Simulation summary

HSE gives a Si atom (bonded to 4 N at 1.72 to 1.88 Å; 2.3 Å from the defect's centre; 3.6 Å into the amorphous Si3N4 from the interface) at interstitial H (charge +1; 1.5 Å into the amorphous Si3N4 from the interface) in a stack of Si3N4 on Si(001) (remark: one small model of the interface) a silicon partial atomic charge (IAO scheme, ground state) of 1.48 e. r²SCAN+rVV10//rev-vdW-DF2 predicts that the reaction Ir(MeCp)(cod)* → Ir(cod)* + (MeCp)* on Ir(211) (cod: 1,5-cyclooctadiene) (remark: the same calculation in rev-vdW-DF2 missed its lab check) has a barrier height from the adsorbed reactant to the transition state of 0.26 eV and an E_a,app (from the gas-phase reactant) of -4.81 eV. rev-vdW-DF2 gives the reaction Al(CH3CH(CH2)CH3)3* → Al(CH3CH(CH2)CH3)2* + CH3CH(CH2)CH3* on Al/Ni-terminated NiAl(110) precovered with 1.8 (Cp) per nm² (1.64 nm² cell) (remark: this method missed its lab check on clean surfaces' barriers; the saddle has no imaginary mode on a rigid slab; getting through the layer probably has a higher barrier; it binds differently on the clean surface) a ΔΔE_TS (covered − clean, each vs. gas phase) of 0.41 eV. rev-vdW-DF2//r²SCAN+rVV10 predicts that the reaction 1/2 H2(g) → H(surface) on initially bare amorphous InGaZnO4, after adsorbing 6.9 H per nm² (1.16 nm² cell) (remark: not checked against measurements; a rebuilt layer, which a real surface needn't reach; one patch of a glass that a learned potential made) has a mean energy of reaction for building up this coverage from zero of -0.51 eV and a mean energy of reaction for raising the coverage from 5.2 per nm² to this value of -0.28 eV. LAK + Landauer transport gives the bcc W(110) / 7 Cl atoms per nm² / bcc W(110) junction (listed from the bottom up, close-packed rows parallel) (remark: the same calculation in r2SCAN missed its lab check on sharp joins of pure metals; an idealized interface; a lower structure may exist) a Sharvin-corrected specific resistance of 1.66 fΩ m², a ⟨R⟩, average electron reflection probability of 53.6 % and a Landauer conductance per unit cross-sectional area of 0.3234 ×10¹⁵ S/m². ωB97M-V/C-PCM//B3LYP-D4 predicts that the aqueous-phase reaction of HF₂⁻ with Si(OSiH₃)₃-Cl (a cluster representing SiO₂ with residual chlorine) that breaks the Si–Cl bond (associative pathway, 3 additional explicit waters, etchant concentration 1 mol/L) (remark: this method missed its lab check) has a Gibbs free energy of the reactant complex relative to the separated reactants at 25 °C of 43.3 kJ/mol, a ΔG of TS1 for Si-F bond formation at 25 °C with respect to the separate reactants of 40.7 kJ/mol, a free energy of the adduct intermediate relative to the isolated reactants at 25 °C of 5.3 kJ/mol, a ΔG of TS2 vs. separated reactants (Si–Cl cleavage, 25 °C) of 10.6 kJ/mol and a Gibbs free energy of the product complex relative to the separated reactants at 25 °C of -49.1 kJ/mol. harmonic transition-state theory on RPBE//rev-vdW-DF2 gives the reaction of Ti(N(CH₃)₂)2Cl₂* with AlCl₃* to form Ti(N(CH₃)₂)2Cl* and AlCl₄* on Al-terminated Al₃Ti(110) (remark: further bonds break past the saddle) a lg(k_f/s⁻¹) at 200 °C, site-normalised, unit coverages of 4.9, a lg(k_f/s⁻¹) at 300 °C, site-normalised, unit coverages of 6.4, a lg(k_f/s⁻¹) at 400 °C, site-normalised, unit coverages of 7.4 and a 300 °C reverse rate constant per site at unit coverages, log10(k/s⁻¹) of 7.8. r²SCAN with HSE06 band edges predicts that In on Al's site in GaAl7N8 in Cm (an ordered alloy, on the 2a site with 4 N neighbours at a mean 1.90 Å, in the growth that favours it most, with chemical potentials relative to the elements of 0 eV for In and -2.23 eV for Al) (remark: not checked against measurements) has a formation energy in the 0 charge state with the Fermi level at the valence band maximum of 1.41 eV, a formation energy in the -1 charge state with the Fermi level at the valence band maximum of 7.10 eV, a formation energy in the -2 charge state with the Fermi level at the valence band maximum of 12.36 eV and a formation energy (E_F = E_g/2) of 1.41 eV. transition-state theory on optB88-vdW//r²SCAN+rVV10 (no better than guessing on published processes) gives the initial uptake of MoCl5 after the inhibitor 1-octanethiol (100 Pa; a full layer wherever it stays) on clean Mo(110) vs. amorphous SiO₂ with 4.1 OH/nm² (p_precursor = 10 Pa) (remark: r2SCAN+rVV10 missed its lab check on sticking probabilities; first steps on ideal surfaces, not a film's selectivity; one patch of a glass that a learned potential made; the slab has a lower form; this approach missed its lab check on selectivity; uptake on Mo(110) is rough; uptake on SiO2 may be too low) a log10 of the uptake rate ratio of Mo(110) to SiO₂ at 250 °C of -26.4, a log10 of the uptake rate ratio of Mo(110) to SiO₂ at 400 °C of -21.2 and a log10 of the uptake rate ratio of Mo(110) to SiO₂ at 550 °C of -17.4. HSE06-D3(BJ)//r²SCAN+rVV10 with a CCSD(T) cluster correction predicts that the etch step (*C)3SiH + H2O(g) + H2O(g) → (*C)3Si(OH) + H2(g) + H2O(g) (H2O replacing H, with a second H2O as the proton's relay) on 4H-SiC(0001) with a single hydrogen atom chemisorbed on each first-layer Si atom (0.98 nm² slab model) (remark: r2SCAN+rVV10 missed its lab check on barriers; on the hexagonally stacked one of this polytype's two terraces) has an E_act (adsorbed reactants → TS) of 1.58 eV, a TS energy relative to isolated reactants of 1.14 eV and an energy barrier for the back reaction from the adsorbed product complex of 2.34 eV. transition-state theory on HSE06-D3(BJ)//r²SCAN+rVV10 gives the reaction O-H* + ZnEt2 → O-ZnEt* + C2H6 (ZnEt2 = diethylzinc) at a full inhibitor layer of (dimethylamino)trimethylsilane (bound by SiMe3(NMe2) + H* → SiC3H9* + C2H7N; 2.8 per nm²), less one molecule per cell, on amorphous SiO₂ surface with an OH density of 4.1 nm⁻² (at a gas pressure of 10 Pa, in a 1.45 nm² simulation cell) (remark: not checked against measurements; one patch of a glass that a learned potential made; the slab has a lower form; with estimated vibrations) an Arrhenius activation energy at 250 °C, relative to the adsorbed state of 0.86 eV, a log k (base 10, k in s⁻¹) for the surface reaction from the adsorbed state at 250 °C of 3.8, a log k_b (base 10, backward reaction, s⁻¹) at 250 °C of -4.4, an Arrhenius activation energy for product desorption into the gas phase at 250 °C of 0.30 eV, a common logarithm of k_des in s⁻¹ for the volatile product at 250 °C of 11.6 and a log10 γ (γ = reaction probability per collision) at 250 °C of -6.8. RPBE//rev-vdW-DF2 gives the reaction Si2H6* → SiH3SiH2* + H* on Si-terminated CoSi2(111) precovered with 3.6 CO per nm² (lateral cell area: 1.12 nm²) (remark: the reactant is unbound in this method, so this means little) a barrier height from the adsorbed reactant to the transition state of 0.86 eV. HSE gives F on O's site next to a vacancy of O in HfSiO4 in I41/amd (in its lowest form at each charge) (remark: not checked against measurements) a charge-state -1 relaxation volume, Fermi level pinned to the valence band edge of 0.1 Å^3, a relaxation volume for q = -1, E_F at the CBM of -3.8 Å^3, a dE_f/dε_∥ ((001) biaxial strain, tension positive, charge state -1, E_F = E_VBM) of -37 meV/%, a rate of change of the formation energy with uniaxial-stress tensile strain along [100], q = -1, Fermi energy at the valence band edge, lowest value over orientations of -40 meV/% and a max. dE_f/dε over orientations (uniaxial stress ∥ [100], tensile ε > 0, q = -1, E_F = E_VBM) of 5 meV/%. DD-RSH-CAM predicts that Si on Li's site in ferroelectric LiTaO3 in R3c has a d_min(Si–O), q = +3 of 1.78 angstrom, a distance of the Si atom from the lattice site, charge +3 of 0.30 angstrom, a d_min(Si–O), q = +2 of 1.78 angstrom, a distance of the Si atom from the lattice site, charge +2 of 0.31 angstrom, a d_min(Si–O), q = +1 of 1.75 angstrom and a distance of the Si atom from the lattice site, charge +1 of 0.40 angstrom. transition-state theory on rev-vdW-DF2//r²SCAN+rVV10 gives the reaction pyrrole → NC4H4* + H* (by N-H scission, with the H going to the surface's N) on bare TiN(100) (1.16 nm² cell, gas at 10 Pa) (remark: this method missed its lab check on sticking probabilities) an Arrhenius activation energy at 250 °C, relative to the adsorbed state of 0.45 eV, a log k (base 10, k in s⁻¹) for the surface reaction from the adsorbed state at 250 °C of 8.2, a log k_b (base 10, backward reaction, s⁻¹) at 250 °C of 11.4 and a log10(forward TOF / s⁻¹) at 250 °C, without the back reaction of 2.0. RPBE//rev-vdW-DF2 predicts that Ni(CO)₄ adsorbed on the H-precovered (2.6 nm⁻²), Ni/Si-terminated NiSi(111) surface (lateral cell area: 1.16 nm²) (remark: the same calculation in rev-vdW-DF2 missed its lab check on clean surfaces; an adsorbed state may be short-lived) has an adsorption energy E_ads (negative = bound) of 0.52 eV and a ΔΔE_ads vs. clean surface (positive = weaker binding) of 0.02 eV. GGA-PBEsol predicts that m-HfO₂ (space group P21/c) with substitutional Al at 12.5% and Ce at 6.25% of cation sites plus charge-compensating vacancies at 3.12% of O sites (fully relaxed, single Hf₂₆Al₄Ce₂O₆₂ SQS) (remark: not checked against measurements) has a tr(ε_∞)/3 of 4.95. r²SCAN+rVV10 with HSE06 band edges gives Ce_{B} in hexagonal boron nitride (remark: not checked against measurements) a zero-phonon transition energy for electron capture by the q = +1 defect of 2.97 eV, a relaxation energy for electron capture in charge state +1 of 0.54 eV, an average phonon energy ⟨ħω⟩ for electron trapping at a defect of charge +1 of 100 meV, a Huang–Rhys factor (lower bound) for electron capture in the +1 charge state of 5.4, a classical energy barrier to non-radiative electron capture by the defect in charge state +1 of 2.73 eV and a 300 K emission peak width (FWHM) for capture of a CBM electron by the +1 charge state of 0.56 eV. TASK on r²SCAN geometries gives Te-doped 3C-SiC (F-43m, 7.6×10²⁰ cm⁻³, 1.56% of Si sites substituted) (non-SOC calculation, ordered array of neutral impurities, host at its undoped r2SCAN lattice constants) (remark: the same calculation in HSE06 missed its lab check) a calculated shift in band-gap energy when the undoped host is given as many electrons, balanced by a uniform positive background charge of -0.045 eV, a m*_e,opt of the undoped host at matched carrier density with jellium compensation of 0.346 mₑ and an unscreened ħω_p (undoped host, same electron count, jellium background) of 2.45 eV. ωB97M-V//ωB97X-D3(BJ) gives the gas-phase reaction CH3CH2SH + cyclo[OSiH2OSiH2] → CH3CH2SSiH2OSiH2OH (second reactant: a molecular model of a siloxane ring of two Si; surface modeled: silica) (remark: not checked against measurements) a reaction enthalpy ΔH_r (298 K) of -82.0 kJ/mol, a reaction Gibbs free energy (T = 100 °C, p = 1 bar) of -27.4 kJ/mol, a reaction Gibbs free energy (T = 200 °C, p = 1 bar) of -11.7 kJ/mol, a reaction Gibbs free energy (T = 300 °C, p = 1 bar) of 4.0 kJ/mol and a reaction Gibbs free energy (T = 400 °C, p = 1 bar) of 19.7 kJ/mol. HSE06-D3(BJ)//r²SCAN+rVV10 gives HfCl4 adsorbed on a full inhibitor layer of acetylacetone (enol) (bound by Hacac + OH* → C5H7O2* + H2O; 2.8 per nm²) on Cu2O(100) with 5.6 bridging OH per nm² (a model of copper's native oxide) (1.43 nm² cell) (remark: not checked against measurements) a molecular adsorption energy (negative if bound) of -0.44 eV. HISS gives an O vacancy near the interfaces of Hf₀.₅Zr₀.₅O₂ over SiO₂ on Si(001) (site bound to 2 Si in amorphous SiO₂, 2.2 Å from interface 1, where SiO₂ meets the upper (001) face of silicon) (remark: one site in one model; shallow levels aren't counted) a single stable charge state over the full range of E_F in the Si gap of 0.00 e. LC-ωPBE-D3(BJ)/SMD//B3LYP-D4 gives Si–O bond cleavage in SiF₃-OSi(OSiH₃)₃ (a cluster model of SiO₂) by HF in aqueous solution (associative pathway, 3 additional explicit waters, etchant concentration 1 mol/L) (remark: this method missed its lab check) a ΔG‡ of TS4 measured from the separated reactants at 25 °C (Si–O scission and H transfer) of 26.7 kJ/mol and a Gibbs free energy of the product complex relative to the separated reactants at 25 °C of 5.9 kJ/mol. ωB97M-V//ωB97X-D3(BJ) gives gaseous NbFCl2⁺ (cation of: dichlorofluoroniobium) a ground-state multiplicity of 2. r²SCAN with semicore states gives a Ga atom (bonded to 4 O at 1.81 to 1.94 Å) in a-InGaZnO (In:Ga:Zn = 1:4:1) (sample 2, generated by quenching, no defect introduced) (remark: such values missed their lab check; a learned potential made the glass) a ⁷¹Ga C_Q of -29.6 MHz. rev-vdW-DF2 gives the surface reaction CH₂CHCH₂_ads → CH₂CHCH_ads + H_ads on IrAl(110), Al/Ir termination a d_TS(C-H), breaking bond of 1.45 angstrom, a ν_imag of the transition state (magnitude, slab frozen) of 703 1/cm, a net Bader charge of the adsorbate at the transition state of -0.45 e and a ZPE correction to the forward barrier of -0.16 eV. PBEsol ΔSCF on r²SCAN+rVV10 geometries gives a W atom (bonded to 6 C, and to 2 Al of the surface) of intact adsorbed W(CO)6 on bare RuAl(110) (coverage 1.00 per nm²) (remark: its lab check passed, but had no case like this; its calibration, in a metal, may not carry over; at best metastable, as a reacted form is lower; less sure for a transition metal in a compound) a W 4f7/2 core-electron binding energy (CEBE) from E_F on a scale anchored to one measured line of 31.16 eV. r²SCAN ΔSCF on r²SCAN+rVV10 geometries gives a C atom (bonded to 2 H, C and S) of intact adsorbed EtSH on adsorbate-free Mo(110) (0.89 nm⁻² coverage) (remark: not checked against measurements; at best metastable, as a reacted form is lower) a core-level C 1s binding-energy shift (relative to C bonded to 2 H, C and S in gaseous EtSH, after adding the adsorbate-free surface's work function) of -1.73 eV, an initial-state part of the C 1s shift (relative to C bonded to 2 H, C and S in gaseous EtSH, after adding the adsorbate-free surface's work function) of 1.19 eV and a final-state (screening) part of the C 1s shift (relative to C bonded to 2 H, C and S in gaseous EtSH, after adding the adsorbate-free surface's work function) of -2.92 eV. HSE06 (partly with r²SCAN force constants) + T-matrix and Boltzmann transport predicts that Sb_{As} in gallium arsenide (zero net charge) (remark: the same calculation in r2SCAN missed its lab check) has a lattice thermal conductivity at 300 K for a defect concentration of 1 × 10¹⁷ cm⁻³ of 46.2 W/m-K, a lattice thermal conductivity at 300 K for a defect concentration of 1 × 10¹⁸ cm⁻³ of 46.1 W/m-K, a lattice thermal conductivity κ_l (300 K, 1e19 defects/cm³) of 44.9 W/m-K, a phonon thermal conductivity at 300 K and a defect density of 1 × 10²⁰ cm⁻³ of 37.6 W/m-K and a 300 K lattice thermal conductivity at a defect density of 1E21 cm-3 of 21.2 W/m-K. r²SCAN+rVV10 predicts that ZnEt2 adsorbed on bare α-Al2O3(0001) (molecularly adsorbed at 0.73 per nm²) (remark: at best metastable, as a reacted form is lower in r2SCAN+rVV10) has a minimum Zn-Al distance between adsorbate Zn and surface Al of 2.71 angstrom, a minimum C-Al distance between adsorbate C and surface Al of 2.13 angstrom, a minimum Zn-O distance between adsorbate Zn and surface O of 1.95 angstrom, a largest-magnitude change in Zn-C bond length on adsorption (signed) of 0.246 angstrom and a largest-magnitude change in C-H bond length on adsorption (signed) of 0.023 angstrom. r²SCAN with spin–orbit coupling + Boltzmann transport with a constant relaxation time gives CrSi2-type HfSn₂ (cell and coordinates from the r²SCAN meta-GGA) (remark: the same calculation in r2SCAN missed its lab check on Hall coefficients for a constant mean free path; the mean Hall coefficient's sign depends on the scattering that is assumed) an ordinary R_H at 295 K (H ∥ a, low-field limit, negative if electron-like) of -1.77 ×10⁻¹⁰ m³/C, a low-field ordinary R_H (295 K, H ∥ c) of -1.04 ×10⁻¹⁰ m³/C and an ordinary ⟨R_H⟩ (295 K, B → 0, orientation average) of -1.53 ×10⁻¹⁰ m³/C. HSE06 (partly with r²SCAN force constants) + T-matrix and Boltzmann transport gives Li_{Ga} in beta-gallium oxide in C2/m (1 × 10²⁰ defects per cm³ on tetrahedral gallium sites, each of charge -2, excluding scattering by free electrons and holes) (remark: the same calculation in r2SCAN missed its lab check on dopants that give free carriers; the defect's scattering is probably a little low; the change in the bonds probably reaches beyond the atoms calculated; the longest shear waves are probably too slow) a mean phonon-defect scattering rate τ⁻¹ at 1 THz from the force-constant perturbation V_K alone of 0.36 ns⁻¹.